DFT results

gas-phase ligand-exchange reaction TiBr4 + GeH4 → TiHBr3 + GeH3Br by PBE0-D3(BJ)//ωB97X-D3(BJ) (remark: not checked against measurements) => activation enthalpy at 298 K (from separated reactants, singlet path) 124.3 kJ/mol
low quartz (SiO2), Li–S complex (Li_{i}–S_{O}), μ_tot(q = +1) = 0 μB, μ_tot(q = 0) = 1 μB by DFT (r2SCAN) (remark: a lower electronic state was found; one charge is never the lowest (negative U); the pair isn't bound at some charges; one vibration describes it poorly; such barriers missed their lab check, and real ones can be far lower) => classical capture barrier from the configuration-coordinate curves (hole capture at charge 0) 0.90 eV